Crystal, Symmetry, Theory, Remark, Result
Ca2CoZnO2Se2, #156, SevenNet-0 (machine-learned potential), not the ground state, elastic tensor component C44 24.20 GPa; Poisson's ratio (Hill) 0.329; v_L (polycrystal) 4.770 km/s; polycrystalline transverse sound velocity 2.408 km/s; Debye temperature from elastic constants 299.9 K
Y2Ag2Te, #187, MACE-MPA-0 (machine-learned potential), -, elastic tensor component C44 22.10 GPa; Poisson's ratio (Hill) 0.329; v_L (polycrystal) 3.724 km/s; polycrystalline transverse sound velocity 1.882 km/s; Debye temperature from elastic constants 209.5 K
BaCo2Si2, I4/mmm, SevenNet-l3i5 (machine-learned potential), -, elastic tensor component C44 35.97 GPa; Poisson's ratio (Hill) 0.294; v_L (polycrystal) 4.576 km/s; polycrystalline transverse sound velocity 2.473 km/s; Debye temperature from elastic constants 308.5 K
CaTi2Au3, #123, SevenNet-0 (machine-learned potential), -, elastic tensor component C44 11.91 GPa; Poisson's ratio (Hill) 0.431
TiCrC2, #160, SevenNet-0 (machine-learned potential), -, elastic tensor component C44 45.42 GPa; Poisson's ratio (Hill) 0.379; v_L (polycrystal) 7.963 km/s; polycrystalline transverse sound velocity 3.517 km/s; Debye temperature from elastic constants 561.3 K
YScCS, #187, DFT-HSE06, -, elastic tensor component C44 80.32 GPa; Poisson's ratio (Hill) 0.220; v_L (polycrystal) 7.375 km/s; polycrystalline transverse sound velocity 4.419 km/s; Debye temperature from elastic constants 564.6 K
HfCuSn, #216, DFT-HSE06, -, elastic tensor component C44 56.84 GPa; Poisson's ratio (Hill) 0.284; v_L (polycrystal) 4.378 km/s; polycrystalline transverse sound velocity 2.404 km/s; Debye temperature from elastic constants 295.9 K
TiSi3C4, #115, PET-MAD-S 1.6 (machine-learned potential), -, elastic tensor component C44 115.6 GPa; Poisson's ratio (Hill) 0.260; v_L (polycrystal) 10.19 km/s; polycrystalline transverse sound velocity 5.800 km/s; Debye temperature from elastic constants 862.7 K
Au3TaSSe3, #160, PET-MAD-S 1.6+D3(BJ) (machine-learned potential), -, elastic tensor component C44 32.49 GPa; Poisson's ratio (Hill) 0.317; v_L (polycrystal) 2.929 km/s; polycrystalline transverse sound velocity 1.515 km/s; Debye temperature from elastic constants 170.5 K
YGaO3, #155, PET-MAD-S 1.6 (machine-learned potential), -, elastic tensor component C44 66.13 GPa; Poisson's ratio (Hill) 0.320; v_L (polycrystal) 6.859 km/s; polycrystalline transverse sound velocity 3.531 km/s; Debye temperature from elastic constants 513.5 K
YScPt4Al2, #187, PET-OMat-S (machine-learned potential), -, elastic tensor component C44 45.78 GPa; Poisson's ratio (Hill) 0.337; v_L (polycrystal) 4.247 km/s; polycrystalline transverse sound velocity 2.104 km/s; Debye temperature from elastic constants 267.6 K
Sr2FeAuP2, #187, PET-OMat-S (machine-learned potential), not the ground state, elastic tensor component C44 28.93 GPa; Poisson's ratio (Hill) 0.232; v_L (polycrystal) 3.986 km/s; polycrystalline transverse sound velocity 2.354 km/s; Debye temperature from elastic constants 274.5 K
SrPdAuSi2, #119, MACE-MPA-0 (machine-learned potential), -, elastic tensor component C44 48.88 GPa; Poisson's ratio (Hill) 0.305; v_L (polycrystal) 4.260 km/s; polycrystalline transverse sound velocity 2.257 km/s; Debye temperature from elastic constants 279.1 K
LiCdIrH6, #216, BLYP+D3(BJ)+SOC, -, elastic tensor component C44 24.45 GPa; Poisson's ratio (Hill) 0.339; v_L (polycrystal) 3.796 km/s; polycrystalline transverse sound velocity 1.872 km/s; Debye temperature from elastic constants 308.4 K
NaAcSeTe, #160, PET-OMat-S (machine-learned potential), -, elastic tensor component C44 10.89 GPa; Poisson's ratio (Hill) 0.279; v_L (polycrystal) 2.837 km/s; polycrystalline transverse sound velocity 1.572 km/s; Debye temperature from elastic constants 160.7 K
Ba2SeH2, I4/mmm, PET-OMAD-S (machine-learned potential), -, elastic tensor component C44 13.98 GPa; Poisson's ratio (Hill) 0.323; v_L (polycrystal) 3.279 km/s; polycrystalline transverse sound velocity 1.677 km/s; Debye temperature from elastic constants 195.9 K